Computed values

an NMR calculation (GIPAW in r2SCAN-L, calibrated on measured shifts) run on Cu12Si3S8 (space group Fm-3m, cubic), element: Si finished: average ²⁹Si chemical shift = -175 ppm